Computed values

[BEEF-vdW] Y4Zr2As5P (Cm) (remark: doubtful: it includes the strain energy of another functional's geometry): formation energy from the elements = -1.40 eV atom⁻¹